First-principles data

Compound; Symmetry; System; Method; Remark; Result
rhombohedral AlF3; -; As_F; r2SCAN with HSE06 band edges; the host's gap may be too narrow; "transition level ε(+1/0) measured from the VBM 5.45 eV; transition level ε(+1/0) measured down from the CBM 5.06 eV; transition level ε(0/-1) measured from the VBM 7.39 eV; transition level ε(0/-1) measured down from the CBM 3.13 eV; transition level ε(-1/-2) measured from the VBM 9.30 eV; transition level ε(-1/-2) measured down from the CBM 1.22 eV"
NiSi; Pnma; MnP structure with b < a < c, under uniaxial tensile stress in the [100] direction; r2SCAN meta-GGA; past the peak, where the crystal may have given way; energy relative to the unstrained structure at 4.4% tensile strain 10.0 meV atom⁻¹